trigonal Ba2PbBr3I3 (P3, #143) by HSE06 hybrid DFT -> E − E(P-62m ordering) -5.065 meV per atom
hexagonal NbMoC2 (P-6, #174) by HSEsol (remark: doubtful: it includes the strain energy of another functional's geometry) -> E − E(P-62m ordering) -0.311 meV per atom